Simulation summary

Crystal & System & Theory & Remark & Result \\
\hline
a-Al2O3 with an OH site density of 7.2 sites/nm² & reaction Mo(MeCp)(CO)2(NO) → Mo(MeCp)(CO)(NO)* + CO (Mo(MeCp)(CO)2(NO) = dicarbonyl(methylcyclopentadienyl)(nitrosyl)molybdenum) at a full inhibitor layer of acetic acid (bound by AcOH + OH* → C2H3O2* + H2O; 5.4 per nm²), less one molecule per cell,, 1.11 nm² cell, gas at 10 Pa & transition-state theory on HSE06-D3(BJ)//r2SCAN+rVV10 & not checked against measurements; one patch of a glass that a learned potential made; the reference layer relaxed to a lower form; the slab has a lower form; with estimated vibrations & log k (base 10, k in s⁻¹) for the surface reaction from the adsorbed state at 250 °C -19.5 \\
amorphous Si3N4, surface groups: 4.3 NH2/nm² + 4.3 NH/nm² & reaction Mo(CO)6 → Mo(CO)5* + CO at a full inhibitor layer of 1,2,4-triazole (bound by triazole + NH2* → C2H2N3* + NH3; 3.4 per nm²), 1.16 nm² cell, gas at 10 Pa & transition-state theory on rev-vdW-DF2//r2SCAN+rVV10 & not checked against measurements; its edge-sharing tetrahedra may be unusually reactive; one patch of a glass that a learned potential made; the slab has a lower form; with estimated vibrations & log k (base 10, k in s⁻¹) for the surface reaction from the adsorbed state at 250 °C -5.5 \\
a-HfO2 with an OH site density of 6.7 sites/nm² & reaction [C2H5O]* + MoCl5 → Cl* + [C2H5O]MoCl4 at a full inhibitor layer of ethanol (bound by EtOH + OH* → C2H5O* + H2O; 5.9 per nm²), 1.19 nm² cell, gas at 10 Pa & transition-state theory on rev-vdW-DF2//r2SCAN+rVV10 & not checked against measurements; an unconfirmed saddle; one patch of a glass that a learned potential made; with estimated vibrations & log k (base 10, k in s⁻¹) for the surface reaction from the adsorbed state at 400 °C 1.9 \\
clean (100) surface of TiN & reaction [C2H6N]* + Mo(PhEt)2 → [C2H6N]Mo(PhEt)* + PhEt (Mo(PhEt)2 = bis(ethylbenzene)molybdenum) at a full inhibitor layer of bis(dimethylamino)dimethylsilane (bound by SiMe2(NMe2)2 → SiC4H12N* + C2H6N*; 1.1 per nm²), 1.78 nm² cell, gas at 10 Pa & transition-state theory on optB88-vdW//r2SCAN+rVV10 & not checked against measurements; from a constrained structure, not a true saddle; the true top may be higher; with estimated vibrations & log k (base 10, k in s⁻¹) for the surface reaction from the adsorbed state at 250 °C -7.3 \\
a-SiO2 with an OH site density of 4.1 sites/nm² & reaction [C4H12NSi]* + Mo(CO)6 → [C4H12NSi]Mo(CO)5* + CO at a full inhibitor layer of bis(dimethylamino)dimethylsilane (bound by SiMe2(NMe2)2 + H* → SiC4H12N* + C2H7N; 2.1 per nm²), less one molecule per cell,, 1.45 nm² cell, gas at 10 Pa & transition-state theory on optB88-vdW//r2SCAN+rVV10 & not checked against measurements; an unconfirmed saddle; one patch of a glass that a learned potential made; the reference layer relaxed to a lower form; the slab has a lower form; with estimated vibrations & log k (base 10, k in s⁻¹) for the surface reaction from the adsorbed state at 250 °C -4.7 \\
bare Ru(0001) & reaction HfCp2Cl2 → Hf(C5H5)2Cl* + Cl* (HfCp2Cl2 = dichlorobis(cyclopentadienyl)hafnium) at a full inhibitor layer of acetylacetone (enol) (bound by Hacac → C5H7O2* + ½ H2; 2.5 per nm²), 1.57 nm² cell, gas at 10 Pa & transition-state theory on optB88-vdW//r2SCAN+rVV10 & not checked against measurements; from a constrained structure, not a true saddle; the inhibitors move aside, over an unknown barrier; the top may be a constrained point on the way into the layer; with estimated vibrations & log k (base 10, k in s⁻¹) for the surface reaction from the adsorbed state at 250 °C 4.3 \\
Cu (111), bare & reaction Hf(NMe2)4 → Hf(NMe2)3* + NMe2* (Hf(NMe2)4 = tetrakis(dimethylamido)hafnium) at a full inhibitor layer of butylamine (bound by BuNH2 → C4H10N* + ½ H2; 6.1 per nm²), less one molecule per cell,, 1.48 nm² cell, gas at 10 Pa & transition-state theory on optB88-vdW//r2SCAN+rVV10 & not checked against measurements; a surface atom is drawn up, over an unknown barrier; from a constrained structure, not a true saddle; the inhibitors move aside, over an unknown barrier; with estimated vibrations & log k (base 10, k in s⁻¹) for the surface reaction from the adsorbed state at 250 °C -25.2 \\
bare W(110) & reaction [C6H5N]H* + HfCp2Cl2 → [C6H5N]Hf(C5H5)2Cl* + HCl (HfCp2Cl2 = dichlorobis(cyclopentadienyl)hafnium) at a full inhibitor layer of aniline (bound by aniline → C6H6N* + ½ H2; 2.0 per nm²), 1.48 nm² cell, gas at 10 Pa & transition-state theory on optB88-vdW//r2SCAN+rVV10 & not checked against measurements; from a constrained structure, not a true saddle; with estimated vibrations & log k (base 10, k in s⁻¹) for the surface reaction from the adsorbed state at 250 °C 3.0 \\